According to PBEsol ΔSCF on r2SCAN+rVV10 geometries, a Si atom (bonded to H and 3 C, and to Hf of the surface) of intact adsorbed SiHMe3 on clean monoclinic HfO2(001) slab (coverage 0.95 per nm²) (remark: not checked against measurements; the surface is metastable, as it has a lower form; at best metastable, as a reacted form is lower) has a core-level Si 2p3/2 binding-energy shift (relative to Si bonded to H and 3 C in gaseous SiHMe3) of 0.31 eV.